r²SCAN run on CaGe2B2O8 (Pnma, #62) finished: net magnetic moment = 0.00 μB/atom
DD-RSH-CAM with spin-orbit coupling run on In2Ge2O7 (Fd-3m) finished: theoretical band gap = 4.14 eV; vs measured: In2Ge2O7 (C2/m): band gap 4.43 eV
r²SCAN run on NbHf15C8N8 (P1, #1) finished: volume = 12.0 Å³/atom
r2SCAN with independent particles and r2SCANh's gap run on ordered Mg0.4375Cd0.0625Zn0.5SiAs2 (I-4, #82), gap: own, wavelength: 589, thickness: 500 finished: spread of the onset of absorption between polarisations = 0.16 eV, absorption coefficient at 589 nm = 0.45 per μm, limiting solar efficiency of a film 500 nm thick = 16.7 %, electronic permittivity by independent particles = 9.41